DFT results

* ZrHf5P2As2 (Amm2, no. 38): r2SCAN mean distance from Zr to its 4 nearest neighbours 2.559 Å